Simulation summary

Task: estimate the r2SCAN result for the As primary knock-on atom (PKA) in AlAs (F-43m, no. 216) (PKA bonded to 4 Al, 144-atom supercell, T = 0 K, recoil about 3° off [-1-1-1] and 3° from the direction to a bonded neighbor, impact parameter 0.1 Å with the Al atom 2.5 Å ahead, single trajectory at a PKA energy of 11.9 eV) (remark: not checked against measurements).
Answer: excess potential energy ΔE<sub>pot</sub> over the pristine lattice at the trajectory's highest-energy snapshot 9.08 eV

Task: estimate the r2SCAN result for Mn on In's site at the In core of the Lomer edge dislocation in InP (F-43m) (Burgers vector 1/2⟨110⟩, line along ⟨110⟩, glide plane (001), core structure: 5/7 ring, one defect per 16.7 Å of line) (remark: the crystal between the cell's cores is strongly sheared).
Answer: d<sub>NN</sub>(Mn) at the dislocation core, q = -1 2.43 Å, Löwdin charge on Mn at the dislocation core in charge state -1 1.09 e, Hirshfeld-projected atomic moment of manganese at the dislocation core for defect charge -1 4.37 μB, core-centre distance of the minimum-energy site, charge -1 9.5 Å and excess Voronoi cell volume in the defect-free core at its preferred segregation site (charge state -1) 0.7 %

Q: What does HSE06 give for the S-P pair (SO–PSi) in α-quartz SiO<sub>2</sub> (P3<sub>2</sub>21, no. 154) (lowest-energy configuration for each charge state) (remark: not checked against measurements)?
A: The formation energy relative to the unstrained crystal at -1.5% hydrostatic volume strain, charge -1, Fermi energy at the valence band edge is 106 meV, the formation energy relative to the unstrained crystal at +1.5% hydrostatic volume strain, charge -1, Fermi energy at the valence band edge is -101 meV, the E<sub>form</sub>(ε<sub>biax</sub> = -2%) − E<sub>form</sub>(ε<sub>biax</sub> = 0), (001) plane, q = -1, E<sub>F</sub> = E<sub>V</sub> is 208 meV, the E<sub>form</sub>(ε = -1%) − E<sub>form</sub>(ε = 0), uniaxial σ ∥ [100], q = -1, E<sub>F</sub> = E<sub>V</sub>, lowest-energy orientation is 36 meV and the E<sub>form</sub>(ε = +1%) − E<sub>form</sub>(ε = 0), uniaxial σ ∥ [100], q = -1, E<sub>F</sub> = E<sub>V</sub>, lowest-energy orientation is -88 meV.

Q: What does RPBE//rev-vdW-DF2 give for Rh(hfac)(CO)2 adsorbed on Rh(111) precovered with 11.4 Al per nm² (1.57 nm² cell, hfac: hexafluoroacetylacetonate) (remark: the same calculation in rev-vdW-DF2 missed its lab check on clean surfaces; the surface itself rearranges; it may split as it lands; the layer has a lower arrangement that the search missed; the search may have missed a lower arrangement of the layer)?
A: The adsorption energy (negative values indicate binding) is -3.27 eV.

Q: What does r2SCAN give for brittle cleavage along a (111) sheet of O solutes occupying Si lattice sites in CoSi<sub>2</sub> (Fm-3m, no. 225) (fluorite prototype, 2.05 O/nm² or 1 per 4 primitive cells in the plane, uncharged cell, cleavage between planes with d = 1.53 Å, Si outermost on both fracture surfaces) (remark: r2SCAN probably overstates the clean faces' magnetism)?
A: The rigid-body separation energy E<sub>sep</sub> at a crack opening of 0.25 Å is 0.334 J/m^2, the rigid-body separation energy E<sub>sep</sub> at a crack opening of 0.45 Å is 0.823 J/m^2, the rigid-body separation energy E<sub>sep</sub> at a crack opening of 0.65 Å is 1.314 J/m^2, the rigid-body separation energy E<sub>sep</sub> at a crack opening of 0.9 Å is 1.810 J/m^2, the rigid-body separation energy E<sub>sep</sub> at a crack opening of 1.4 Å is 2.404 J/m^2 and the rigid-body separation energy E<sub>sep</sub> at a crack opening of 2.2 Å is 2.772 J/m^2.

Q: What does r²SCAN+rVV10 give for a T-phase (P42/nmc) Hf<sub>0.5</sub>Zr<sub>0.5</sub>O<sub>2</sub> (112) film with 8 layers of metal ions and vacuum on both sides (alternating Hf/Zr planes, 2 Cl substituting for each of 1 O per 37 Å² per side, indexed to a 3.6 × 3.6 × 5.2 Å cell) (remark: not checked against measurements; it may have no barrier to the lower form; only metastable)?
A: The layer-averaged cation Bader charge (cation layer 7, numbered from the side with the higher vacuum level) is 2.66 e and the layer-averaged cation Bader charge (cation layer 8, numbered from the side with the higher vacuum level) is 2.61 e.

Q: What does RPBE//r²SCAN+rVV10 give for the reaction O(surface) + F2(g) → 2 F(surface) + 1/2 O2(g) on initially bare α-Al2O3(1-102), after replacing 1.6 O per nm² by 2 F each (1.22 nm² cell) (remark: not checked against measurements; a rebuilt layer, which a real surface needn't reach)?
A: The avg. reaction energy, zero to current coverage is -4.88 eV.

Task: estimate the rev-vdW-DF2 result for the band of the C-H stretch of CH bonded to two C and W (mixed with the C-H stretch of CH bonded to two C and two W; the 3rd highest in wavenumber of 3 such; one mode per cell) at the reacting site after the step aniline → NHPh* + H* (aniline dissociates at a bond to H) on bare W(110) (1.1 nm² cell) (remark: not checked against measurements; the product may have lower forms).
Answer: IR intensity per cell with the field normal to the surface 0.0 km/mol

Task: estimate the binary-encounter-Bethe (BEB) theory on Hartree-Fock orbitals with an ωB97M-V threshold result for gaseous Si(GeH3)(NMe2)3 (name: tris(dimethylamino)(germyl)silane) (remark: not checked against measurements).
Answer: k<sub>ion</sub> (Maxwellian electrons, k<sub>BT</sub> = 2 eV) 9.2e-16 m³/s, k<sub>ion</sub> (Maxwellian electrons, k<sub>BT</sub> = 3 eV) 6.5e-15 m³/s, k<sub>ion</sub> (Maxwellian electrons, k<sub>BT</sub> = 5 eV) 4e-14 m³/s and k<sub>ion</sub> (Maxwellian electrons, k<sub>BT</sub> = 10 eV) 2.1e-13 m³/s

Q: What does DD-PBE0 on HSE06 geometries give for the H-F pair (H<sub>i</sub>–F<sub>O</sub>) in cubic Y<sub>2</sub>O<sub>3</sub> (charge -1, spin 1/2, about C1 symmetry, nucleus: O with 4 Y at 2.22 to 2.28 Å, 4.02 Å from the atom with the most spin)?
A: The ¹⁷O A<sub>iso</sub> is -15.8 MHz, the ¹⁷O anisotropic hfi parameter (A∥ − a)/2 is -3.58 MHz, the ¹⁷O C<sub>Q</sub> is -0.83 MHz and the net unpaired spin inside the atomic Voronoi polyhedron is 0.066 electrons.

Task: estimate the rev-vdW-DF2 result for atomic Cl adsorbed on Ru/Si-terminated CsCl-type RuSi(110) precovered with 6.2 CO per nm² (0.97 nm² cell) (remark: the surface itself rearranges).
Answer: q<sub>ads</sub> (Bader) -0.71 e, work function change upon adsorption, ΔΦ 0.13 eV and maximum harmonic vibrational wavenumber of the adsorbate 304 1/cm

Task: estimate the scalar-relativistic LDA result for the isolated neutral Re–Ir diatomic system (head-on approach along the lowest potential curve found, at the stated c.m. energy) (remark: not checked against measurements).
Answer: r<sub>min</sub>(E = 300 eV) 0.993 Å, r<sub>min</sub>(E = 1000 eV) 0.767 Å and r<sub>min</sub>(E = 3000 eV) 0.583 Å

Task: estimate the r²SCAN ΔSCF on r²SCAN+rVV10 geometries result for an O atom (bonded to 2 H, and to 2 Hf of the surface; donating an H bond to O) of intact adsorbed H2O on bare m-HfO<sub>2</sub>(001) surface (coverage = 0.95/nm2) (remark: its lab check passed, but had no case like this; the surface is metastable, as it has a lower form; at best metastable, as a reacted form is lower).
Answer: binding energy E<sub>b</sub> of the oxygen 1s level with respect to the vacuum level of the surface without adsorbates (calibrated to one measured line) 539.93 eV, oxygen 1s core-electron binding energy shift (ΔCEBE) from the same level in the substrate 3.88 eV, O 1s core-level shift excluding final-state screening, relative to the same line of the substrate 2.26 eV and final-state (screening) contribution to the O 1s binding energy shift from the substrate line 1.62 eV

Q: What does ωB97M-V/C-PCM//B3LYP-D4 give for aqueous Si–Si hydrolysis of the silicon model cluster Si(OH)<sub>3</sub>–SiH<sub>2</sub>SiH<sub>3</sub> (pure water, 3 explicit water molecules added, associative alternative to the lowest pathway identified) (remark: this method missed its lab check)?
A: The largest free energy barrier at 25 °C measured from the reactants or any preceding minimum is 105.8 kJ mol⁻¹.

Q: What does ωB97X-D3(BJ) give for the gas-phase reaction Ru(EtCp)(dmpd) + Si(NH2)4 → Ru(EtCp)(NH2) + Si(NH2)3(CH(C(CH2)(CH3))2) (second reactant: a molecular model of an amino group; surface modeled: silicon nitride; dmpd: 2,4-dimethylpentadienyl)?
A: The length of the newly formed Ru–N bond in the first product is 1.91 Å, the Ru–N Mayer bond order in the first product (new bond) is 0.88, the first product's Hirshfeld charge on ruthenium is 0.33 e, the r_Si–C (new bond in product 2) is 1.90 Å, the Si-C Mayer BO (bond formed, product 2) is 0.94 and the Si Hirshfeld charge (product 2) is 0.45 e.

Task: estimate the RPBE result for NiAl (Pm-3m, no. 221) (fully relaxed (110)[1-10] shear deformation).
Answer: shear stress based on instantaneous area at a shear strain γ of 1.4% 0.47 GPa, shear stress based on instantaneous area at a shear strain γ of 3.5% 1.14 GPa, shear stress based on instantaneous area at a shear strain γ of 7% 2.17 GPa, shear stress based on instantaneous area at a shear strain γ of 10.5% 3.07 GPa, shear stress based on instantaneous area at a shear strain γ of 14% 3.89 GPa and shear stress based on instantaneous area at a shear strain γ of 17.5% 4.66 GPa